Calculated properties

With ωB97M-V/SMD//B3LYP-D4, we obtain for the aqueous cleavage of the Ge-Si bond of Ge(OH)-Si at a corner of a ten-atom cage cut from silicon and capped with H, as on a (111) face, with Si elsewhere (a cluster model of SiGe) by HF (direct mechanism with no adduct intermediate, 3 additional explicit waters, etchant concentration 1 mol/L) (remark: this method missed its lab check) a Gibbs energy change ΔG for forming the prereaction complex from the separated reactants at 25 °C of 17.9 kJ mol⁻¹, a relative Gibbs energy of the TS at 25 °C (Ge-F formation, Ge-Si cleavage and 4 H transfers, separated reactants = 0) of 152.4 kJ mol⁻¹ and a ΔG(separated reactants → product complex) at 25 °C of 8.4 kJ mol⁻¹.